Calculated properties

Formula	System	Functional	Remark	Hf-177 isotropic HFCC [MHz]	Axial part (A∥ − A<sub>iso</sub>)/2 of the ¹⁷⁷Hf hyperfine tensor [MHz]
baddeleyite-type HfO<sub>2</sub>	sulfur-tantalum pair (SO–TaHf), charge 0, spin 1/2, on the O site with 3 Hf at a mean 2.08 Å, about C1 symmetry, nucleus: Hf with 6 O at 2.04 to 2.34 Å and 1 S at 2.38 Å, 4.43 Å from the atom with the most spin	PBEsol on HSE06 geometries	hardly checked against measurements for such a metal; the isotropic part lacks core polarization	20.6	1.04